DFT results

* bare Mo(110), surface Mo atom (bonded to 10 Mo, and to 2 C of the adsorbate; 0.2 Å above the adsorbate-free surface's top heavy atom; one of 2 alike) beside intact adsorbed MgCp2, coverage 0.89 per nm²: PBEsol ΔSCF on r²SCAN+rVV10 geometries (remark: its lab check passed, but had no case like this; partly dissociated, with a bond stretched by over 18%) core-level Mo 3d5/2 binding energy (from the Fermi level, calibrated to one measured line) 227.81 eV, core-level Mo 3d5/2 binding-energy shift (relative to the substrate's own line) -0.09 eV